r²SCAN gives the TcMo$_{2}$C(10$\bar{1}$4) surface (R$\bar{3}$m) a surface energy of 1.78 J/m².

r²SCAN predicts that the Be$_{3}$NiTa$_{2}$(02$\bar{2}$1) surface (R$\bar{3}$m) has a surface energy of 2.69 J/m².

r²SCAN gives the Os$_{2}$ReZr$_{6}$(010) surface (Cmcm) a surface energy of 2.14 J/m².

r²SCAN gives the 6H-silicon carbide(20$\bar{2}$3) surface (remark: may be polar) a surface energy of 3.57 J/m². As measured, SiC (hexagonal, P63mc) has a mean surface energy of 3 J/m².

r²SCAN+U predicts that the (20-1) surface of Cu3Nb7O19 (C2) (remark: may be polar) has a surface energy of 0.91 J/m².

r²SCAN predicts that the tetragonal dimolybdenum boride(112) surface has a surface energy of 3.25 J/m².

r²SCAN+rVV10 gives the (110) surface of BeGeN2 (Pna21) a surface energy of 2.35 J/m².

r²SCAN gives the Ge$_{2}$AsO$_{6}$(211) surface (P4$_{2}$/mnm) a surface energy of 0.33 J/m².

r²SCAN gives the (112) surface of HfZrRu2Te2 (P-4m2) a surface energy of 1.42 J/m².

r²SCAN predicts that the AlZnNOF$_{6}$(110) surface (Pnma) has a surface energy of 0.49 J/m².

r²SCAN predicts that the Re$_{2}$Ba$_{2}$O$_{9}$(100) surface (Pnma) has a surface energy of 0.42 J/m².

r²SCAN gives the RhCoFe$_{2}$(111) surface (Fm$\bar{3}$m) a surface energy of 2.54 J/m².

r²SCAN gives the AgHf$_{3}$(211) surface (Pm$\bar{3}$m) a surface energy of 1.90 J/m².

r²SCAN predicts that the CoTaHf(221) surface (P4/mbm) (NSP calculation) has a surface energy of 2.43 J/m².

r²SCAN gives the In$_{4}$Zn$_{12}$MgLi$_{12}$Ge$_{16}$(100) surface (I$\bar{4}$3m) a surface energy of 0.55 J/m².

r²SCAN predicts that the (211) surface of Rh2Zr2O7 (Fd-3m) has a surface energy of 2.01 J/m².

r²SCAN predicts that the BeNi$_{3}$Si$_{4}$(10$\bar{1}$4) surface (R$\bar{3}$m) (NSP calculation) has a surface energy of 1.62 J/m².

r²SCAN predicts that the Al$_{6}$Ba$_{3}$Ge$_{2}$O$_{16}$(001) surface (C2) has a surface energy of 0.99 J/m².

r²SCAN gives the Cu$_{2}$RbSiS$_{2}$F$_{3}$(113) surface (P$\bar{4}$) a surface energy of 0.24 J/m².

r²SCAN+rVV10 gives the Cu$_{3}$AsS$_{3}$(10$\bar{1}$1) surface (R3c) a surface energy of 0.48 J/m².

r²SCAN gives the CaBaPCl(0001) surface (R3m) (remark: may be polar) a surface energy of 0.73 J/m².

r²SCAN+rVV10 gives the Bi$_{4}$Pb$_{7}$Se$_{13}$(11$\bar{1}$) surface (C2/m) a surface energy of 0.47 J/m².

r²SCAN gives the GaCuGeSiAsP$_{3}$(112) surface (P1) (remark: may be polar) a surface energy of 1.05 J/m².

r²SCAN predicts that the AlNb$_{6}$Ta(10$\bar{1}$0) surface (R$\bar{3}$m) has a surface energy of 2.54 J/m².

r²SCAN+rVV10 gives the SnKSb(10$\bar{1}$2) surface (P6$_{3}$mc) (remark: may be polar) a surface energy of 0.56 J/m².

r²SCAN gives the Ag$_{4}$Cs$_{7}$(11$\bar{2}$4) surface (P3) (remark: perhaps lowered by a distortion) a surface energy of 0.13 J/m².

GGA-PBEsol gives the AlY$_{3}$Si$_{5}$(10$\bar{1}$0) surface (P$\bar{6}$2m) a surface energy of 0.86 J/m².

r²SCAN+rVV10 predicts that the SnPtSe(201) surface (P2$_{1}$3) has a surface energy of 1.29 J/m².

r²SCAN+rVV10 gives the HgCsBr$_{3}$(210) surface (Pm$\bar{3}$m) (remark: perhaps lowered by a distortion) a surface energy of 0.18 J/m².

r²SCAN+rVV10 predicts that the (11$\bar{2}$0) facet of vanadium oxyhydroxide (VO(OH)) (R3m) has a surface energy of 1.50 J/m².

r²SCAN gives the Y$_{4}$SiS$_{3}$(100) surface (I4/mmm) a surface energy of 0.73 J/m².

r²SCAN+U gives the (42-1) surface of Lu3BiMo2O12 (C2) a surface energy of 0.76 J/m².